Calculated properties

| formula | case | functional | remark | IR intensity per cell from the dynamic dipole normal to the surface [km/mol] |
|---|---|---|---|---|
| hydroxylated α-cristobalite SiO₂(101) (single silanols, 4.9 OH/nm²) | band of the bend of OH bonded to Hf and Si (one mode per cell) at the reacting site before the step O-HfCl3* + H → O-HfCl2* + HCl (earlier: HfCl4 binds at O-H and loses Cl as HCl), 1.6 nm² surface cell | r2SCAN+rVV10 | not checked against measurements | 120 |